compound  case  functional  Mo–P distance in the transition state, breaking bond [Å]  rigid-slab imaginary frequency at the first-order saddle point, given as a positive number [cm⁻¹]  q_ads(TS), net Bader charge [e]  zero-point energy correction to the forward activation energy [eV]
Mo(PF₃)₆(ads) → Mo(PF₃)₅(ads) + PF₃(ads) on O-covered Mo(110), initial O coverage 6.8 atoms nm⁻²  1.75 nm² cell  rev-vdW-DF2  4.14  34  -0.10  -0.05